Calculated properties

Al-terminated θ-CuAl$_{2}$(001) surface with one Al atom at 2.3 Å depth replaced by Rh by rev-vdW-DF2 => height of Rh relative to the top atomic plane of the clean surface -2.54 Å, Rh displacement from the ideal lattice site 0.42 Å, shortest d(Rh–Al) 2.45 Å, shortest d(Rh–Cu) 2.66 Å, partial charge on Rh from Bader analysis -1.67 e, maximum host-atom displacement Δr$_{max}$ 0.45 Å